Formula & Symmetry & Functional & Remark & Result & experimental value \\
\hline
orthorhombic Ta₃Co₁₀Ni₂Ge & Fmmm, No. 69 & r²SCAN & the magnetic order is undecided & largest atomic moment 0.90 μB; magnetisation 0.43 T; size of the spin polarisation at Fermi level 81 %; lead of parallel spins over the best other order 4 meV per magnetic atom & - \\
CuNiF6 & R-3 & r2SCAN+U+rVV10 & - & largest atomic moment 2.17 μB; magnetisation 0.13 T & - \\
orthorhombic Fe₃Rh₂Ga & Immm, No. 71 & r²SCAN & - & largest atomic moment 3.17 μB; magnetisation 1.45 T; size of the spin polarisation at Fermi level 37 %; lead of parallel spins over the best other order 60 meV per magnetic atom & - \\
TiCl2 & P63/mmc & r2SCAN+D4 & - & largest atomic moment 0.66 μB; magnetisation 0.00 T; lead of parallel spins over the best other order -8 meV per magnetic atom & - \\
orthorhombic NiNb₂O₆ & Pbcn, No. 60 & r2SCAN+U+rVV10 & the magnetic order is undecided & largest atomic moment 1.70 μB; magnetisation 0.23 T; lead of parallel spins over the best other order 0.0 meV per magnetic atom & - \\
orthorhombic LaMnO₃ & Pnma, No. 62 & HSE06 & - & largest atomic moment 3.29 μB; magnetisation 0.00 T; lead of parallel spins over the best other order -6 meV per magnetic atom & ordered moment = 3.7 μB (for Mn) \\
monoclinic Ni₂Al₂O₂(AsO₃)(AsO₄) & P2₁/m, No. 11 & r2SCAN+U & - & largest atomic moment 1.70 μB; magnetisation 0.00 T; lead of parallel spins over the best other order -2 meV per magnetic atom & - \\
hexagonal WMnIr₆ & P6̄m2, No. 187 & r²SCAN & - & largest atomic moment 3.55 μB; magnetisation 0.00 T; size of the spin polarisation at Fermi level 0.00 %; lead of parallel spins over the best other order -118 meV per magnetic atom & - \\
Ta7V12WS38 & P3 & r²SCAN & the magnetic order is undecided & largest atomic moment 1.60 μB; magnetisation 0.00 T; size of the spin polarisation at Fermi level 0.00 % & - \\
tetragonal Co₂BeZn & P4/mmm, No. 123 & r²SCAN & - & largest atomic moment 1.35 μB; magnetisation 0.71 T; size of the spin polarisation at Fermi level 17 %; lead of parallel spins over the best other order 17 meV per magnetic atom & - \\
tetragonal YCoC & P4₂/mmc, No. 131 & r²SCAN & - & largest atomic moment 1.38 μB; magnetisation 0.00 T; size of the spin polarisation at Fermi level 0.00 %; lead of parallel spins over the best other order -67 meV per magnetic atom & - \\
tetragonal Nd₂CoNiSi₂ & P4̄m2, No. 115 & r2SCAN+rVV10 & 4f moments left out & largest atomic moment 1.28 μB; magnetisation 0.16 T; size of the spin polarisation at Fermi level 53 %; lead of parallel spins over the best other order 5 meV per magnetic atom & - \\
Hf2Ti & P-6m2 & r²SCAN & the magnetic order is undecided & largest atomic moment 0.42 μB; magnetisation 0.04 T; lead of parallel spins over the best other order 3 meV per magnetic atom & - \\
orthorhombic Ta₃Ni₄Si₂ & Cmcm, No. 63 & r²SCAN & - & largest atomic moment 0.51 μB; magnetisation 0.28 T; size of the spin polarisation at Fermi level 20 %; lead of parallel spins over the best other order 14 meV per magnetic atom & - \\
Ti7MoN8 & P4/mmm & r²SCAN & - & largest atomic moment 0.39 μB; magnetisation 0.00 T; size of the spin polarisation at Fermi level 0.00 %; lead of parallel spins over the best other order -7 meV per magnetic atom & - \\
orthorhombic Y₇NiPd₂H & Cmc2₁, No. 36 & r²SCAN & - & largest atomic moment 0.14 μB; magnetisation 0.14 T; size of the spin polarisation at Fermi level 20 % & - \\